{"formula": "Pu2AlSi2", "sg": "#71", "xc": "r2SCAN meta-GGA", "calculated band-gap energy [eV]": 0.00}
{"formula": "Cd5Te4S", "sg": "P3m1", "xc": "evGW0", "calculated band-gap energy [eV]": 1.34}
{"formula": "AgZn2AlSe4", "sg": "#121", "xc": "r²SCAN+rVV10", "calculated band-gap energy [eV]": 1.67}
{"formula": "lakargiite (calcium zirconium oxide)", "xc": "HSE06 hybrid DFT", "calculated band-gap energy [eV]": 5.66}
{"formula": "Mg4Se3S", "sg": "R3m", "xc": "evGW0", "calculated band-gap energy [eV]": 4.88}
{"formula": "Sr11In3Ga4", "sg": "#225", "xc": "DFT (PBEsol)", "calculated band-gap energy [eV]": 0.00}
{"formula": "spinel CdCr2O4", "sg": "Fd-3m", "xc": "r2SCAN meta-GGA", "calculated band-gap energy [eV]": 2.26}
{"formula": "TaRuSb", "sg": "F-43m", "xc": "DD-r²SCANH with spin-orbit coupling", "calculated band-gap energy [eV]": 1.11}